First-principles data

Within PET-OMat-S (machine-learned potential), alpha-CdIn₂Se₄ (in the unit cell of MgIn₂Se₄) is found to have a VRH shear modulus G of 14.59 GPa, a Young's modulus (Voigt–Reuss–Hill average) of 37.97 GPa, an elastic tensor component C11 of 44.74 GPa, an elastic tensor component C12 of 30.46 GPa, an elastic tensor component C13 of 24.43 GPa and an elastic tensor component C33 of 40.11 GPa.
Within SevenNet-0 (machine-learned potential), K2HgSiTe4 [P4/nbm] (P-42m order with 100% unlike pairs) is found to have a VRH shear modulus G of 4.57 GPa, a Young's modulus (Voigt–Reuss–Hill average) of 12.29 GPa, a highest zone-center phonon frequency of the computed cell of 296.1 cm^-1, an energy relative to the ordered I-42m structure of 9.545 meV/atom, a Poisson's ratio νH in the Hill approximation of 0.345 and a polycrystalline longitudinal sound velocity of 1.996 km s⁻¹.